Calculated properties

[HSE06] Al₇BN₈ (Cm, No. 8), argon at an interstitial site, atomically ordered alloy, each species in equilibrium with its pure elemental phase (remark: a lower state may be missing; not checked against measurements): formation energy with Fermi level in mid gap = 7.96 eV, most stable charge with Fermi level in mid gap = 0.00 e, formation energy with Fermi level at valence band top (charge +4) = 1.98 eV, formation energy with Fermi level at valence band top (charge 0) = 7.96 eV, formation energy with Fermi level at valence band top (charge -1) = 11.79 eV, formation energy with Fermi level at valence band top (charge -2) = 15.77 eV
[PBEsol ΔSCF on r²SCAN+rVV10 geometries] pristine α-Al₂O₃(0001), C atom (in C2H6ClSi; bonded to 3 H and Si; C-Si 1.83 Å) of reacted SiMe2Cl2 (split into C2H6ClSi (on O) and Cl (on Al)), at a coverage of 0.73/nm² (remark: not checked against measurements; other products may be lower): core-level C 1s binding-energy shift (relative to C bonded to 3 H and Si in gaseous SiMe2Cl2) = -1.91 eV
[r²SCAN+rVV10] Ru(0001), with a quarter layer of O in hcp hollows (2×2), band of the in-plane vibration of H bonded to three Ru (the lower in wavenumber of 2 such; one mode per cell) at the reacting site after the step RuCp2 → C10H9Ru* + H* (RuCp2 dissociates at a C-H bond of a ring), supercell cross-section 1.0 nm² (remark: not checked against measurements; the product may have lower forms): infrared intensity (per cell, field normal to the surface) = 0.1 km/mol
[PBEsol on HSE06 geometries] HfSiO4 (I41/amd), Al on Si's site next to La on Hf's site, charge -1, spin 1/2, about C1 symmetry, nucleus: Al with 4 O at 1.69 to 1.75 Å, part of the defect, 1.75 Å from the atom with the most spin (remark: the isotropic part lacks core polarization): isotropic ²⁷Al hyperfine coupling a = -21.2 MHz, axial ²⁷Al hyperfine coupling b (A∥ = a + 2b) = 0.76 MHz
[LAK on r²SCAN geometries] SiGe (space group F-43m) doped with 7.3×10²⁰ cm⁻³ O occupying 3.12% of the Ge sublattice, ordered alloy, periodic array of neutral dopants, at the undoped r2SCAN lattice, site symmetry mm2, no spin-orbit coupling (remark: not checked against measurements): dopant scattering potential for electrons (rms matrix element times cell volume, between states 0.57 Å⁻¹ apart and 0.04 eV from the band edge) = 13 eV Å³
[r²SCAN] rutile GeO2 (P42/mnm) with Ta on 4.17% of the Ge sites (1.5×10²¹ cm⁻³), periodic array of neutral dopants, at the undoped r2SCAN lattice, no spin-orbit coupling (remark: not checked against measurements; dopant states pin the Fermi level, so the carrier count is an estimate): Fermi level above the conduction band edge (undoped host with as many electrons in rigid bands) = 0.377 eV, density of states at the Fermi level (undoped host with as many electrons in rigid bands) = 7.2e+20 per eV per cm³
[r²SCAN] InGaZnO₄ with an amorphous structure, 19 O atoms (those within 4 Å of the defect) at an O vacancy with one H 2.3 Å away (charge -1; as H on metal; the missing O was bonded to 3 In and 1 Ga; the metals nearest to the vacant site are In at 1.9 Å, In at 1.9 Å, Ga at 2.1 Å, In at 2.6 Å and Ga at 3.6 Å) (remark: not checked against measurements; a learned potential made the glass; it may ionize in a larger cell; metals trap two of the electrons, and in HSE06 such forms are almost never as stable as charge +1; without the cell's charged background, about 0.2 eV higher per unit of positive charge): mean initial-state O 1s binding-energy shift (relative to the same atoms without the defect) = 0.06 eV
[r²SCAN on HSE06 geometries] cubic diamond (carbon), defect pair of germanium on a lattice site and a carbon self-interstitial, charge -1, spin 1/2, about Cs symmetry, nucleus: C with 4 C at 1.44 to 1.58 Å, 2.22 Å from the atom with the most spin, mean of 2 alike: net spin on the atom (in its Voronoi cell) = 0.042 electrons